Calculated properties

[GGA-PBEsol] Ga2SbS4 (100) (I4/m, No. 87), thickness t = 10.8 Å: surface energy γ = 0.23 J/m2
[SOGGA] Zn3Zr2Hf (110) (P4/mmm, No. 123), thickness t = 9.3 Å: electron work function = 4.10 eV
[r²SCAN] Si4CGe3 (100) (I-42m, No. 121), thickness t = 5.2 Å: electron work function = 4.59 eV
[GGA-PBEsol] W8Ta (I4/mmm, No. 139), neutral Ta antisite on the W site (Ta_W) (next to 8 W), 27-atom simulation cell (remark: doubtful): average DOS within approximately ±0.4 eV of the Fermi level = 0.439 states/eV per atom
[SevenNet-l3i5 (machine-learned potential)] Ta2Ir2Au (P4/mbm): K_0 = 229 GPa
[GGA-PBEsol] Ga2Ni4Y2Sr (010) (C2/m, No. 12), thickness t = 8.1 Å: average DOS within approximately ±0.2 eV of the Fermi level = 0.873 states/eV per atom
[GGA-PBEsol] Ag2SbTe2Se (Cm, No. 8), neutral Se antisite on the Ag site (Se_Ag), 36-atom simulation cell (remark: doubtful: the average over energy may be far from the value at the Fermi level itself, and can even change the other way): average DOS within approximately ±0.4 eV of the Fermi level = 0.528 states/eV per atom
[HSE12s] RbCO2 (Pbam, No. 55), F dopant on an O site (F_O) (site 1 of 2), sublattice concentration 1/16: theoretical largest gap near E_F = 2.776 eV, theoretical HOMO-LUMO gap = 2.159 eV, total spin magnetic moment of the cell = 1 μB, highest spin magnetic moment among all atomic sites = 0.243 μB
[DFT-LDA] AlAg6 (0001) (R-3, No. 148), thickness t = 9.3 Å: electron work function = 4.80 eV
[SCAN] HfGaAl (P4/nmm), Sn substituting for Ga, 1 in 8: average DOS within approximately ±0.4 eV of the Fermi level = 0.404 states/eV per atom
[r²SCAN] Al4Co8ScZr3 (Pm-3m, No. 221): average DOS within approximately ±0.4 eV of the Fermi level = 0.429 states/eV per atom, spin polarisation of the electronic states near the Fermi level = 26.28 %, VRH shear modulus G = 80.46 GPa, E_Hill = 204.6 GPa, elastic constant C11 = 250.2 GPa, elastic constant C12 = 98.80 GPa
[optB88-vdW] L12 Rh3Sc (111), thickness t = 6.7 Å: electron work function = 4.70 eV
[HSE] Zn4Cu7Ni (P-1, No. 2), Pt dopant on a Cu site (Pt_Cu) (next to 7 Cu, 2 Ni and 3 Zn), sublattice concentration 1/14 (remark: doubtful: it includes the strain energy of another functional's geometry): ΔE_sub = -0.84 eV
[MACE-MPA-0 (machine-learned potential)] MgCdZn2Se4 (Pmm2), neutral Zn-on-Cd antisite, 32-atom cell, from the pure elements: energy of formation = -0.15 eV
[SevenNet-l3i5+D3(BJ) (machine-learned potential)] palmierite-type Nb2Ba3O8: heat of formation = -2.88 eV/atom
[r²SCAN] PdCrAs (010) (Pnma, No. 62), thickness t = 5.7 Å: electron work function = 4.62 eV